Calculated properties

compound & case & method & remark & ⟨d⟩ of the stretching bonds [angstrom] & longitudinal Cartesian force constant between the bonded atoms [eV/Å²] & d(H···O) [angstrom] \\
\hline
α-cristobalite SiO2(101) with 4.9 single silanols per nm² & band of the O-H stretch of weakly hydrogen-bonded OH2 bonded to Y (one mode per cell) at the reacting site after the step Y-O-H* + HfCl4 → Y-O-HfCl3* + HCl (earlier: YCp3 binds at O-H and loses Cp as CpH, then H2O replaces the grafted group's Cp with OH, releasing CpH (twice)), 1.6 nm² cell & r2SCAN+rVV10 & one OH had gained or lost an atom beforehand, which the equation doesn't show; the product may have lower forms & 0.973 & 45.0 & 2.28 \\